- O at the Σ5 (210)[001] symmetric tilt grain boundary in bcc Mo, interstitial, 1.13 solute atoms per nm²: r2SCAN + Landauer transport (remark: this method missed its lab check on pure metals' clean boundaries; may not be converged) solute-induced increase in specific grain boundary resistance -0.024 fΩ m², areal resistance 0.922 fΩ m², average reflection probability R 52.8 %, ballistic Landauer conductance per unit area 0.5723 ×10¹⁵ S/m²